{"formula": "SbS6IF6", "sg": "P2/c, #13", "xc": "r2SCAN+rVV10", "avg. Bader charge (Sb) [e]": 3.40, "avg. Bader charge (S) [e]": 0.11, "avg. Bader charge (I) [e]": 0.29, "avg. Bader charge (F) [e]": -0.73}
{"formula": "silver chromium hafnium sulfide (AgCrHfS4)", "sg": "P2/m, #10", "xc": "r2SCAN shifted to the HSE06 gap", "refractive index in the long-wavelength limit": 2.92, "ε∞": 8.53, "real part of the complex refractive index at 589 nm": 3.52, "double refraction at long wavelengths": 0.209, "birefringence value (Δn) at λ = 589 nm": 0.460, "direct-transition absorption onset at α = 1 × 10⁴ cm⁻¹ [eV]": 1.78}
{"formula": "Hf3NbZn8 intermetallic", "sg": "P3m1, #156", "xc": "r2SCAN", "closest Zn–Zn contact distance [angstrom]": 2.49, "nearest-neighbour bond length d(Hf–Zn) [angstrom]": 2.93, "nearest-neighbour bond length d(Nb–Zn) [angstrom]": 2.97}
{"formula": "thallium cerium telluride (TlCeTe2)", "sg": "R-3m, #166", "xc": "r2SCAN+rVV10", "in-plane electron effective mass m*ab [m0]": 10, "electron effective mass along the c axis [m0]": 38}
{"formula": "barium iridium antimonide (BaIr2Sb2)", "sg": "P21/m, #11", "xc": "r2SCAN", "occupation n_5p per Sb atom": 3.5, "antimony 5p band centre (filled states only, Fermi level at zero) [eV]": -3.85}
{"formula": "In2TeS2", "sg": "I41md, #109", "xc": "r2SCAN+rVV10", "main component Vzz of the EFG tensor at In [×10²¹ V/m²]": -8.89, "η of the EFG at In": 0.64, "size of the In NMR quadrupolar coupling CQ [MHz]": 166, "highest zero-field quadrupole resonance frequency of the In nuclei [MHz]": 26.7, "main component Vzz of the EFG tensor at Te [×10²¹ V/m²]": -56.2, "η of the EFG at Te": 0.20}
{"formula": "BaCaLa2Pt intermetallic", "sg": "P4/mmm, #123", "xc": "r2SCAN", "reflectivity at 450 nm [%]": 52, "reflectivity at 550 nm [%]": 55, "reflectivity at 633 nm [%]": 55, "reflectivity at 650 nm [%]": 55}
{"formula": "mercury zinc indium iodide (HgZn2In2I6)", "sg": "P-1, #2", "xc": "r2SCAN+rVV10", "volume per atom [A^3/atom]": 37}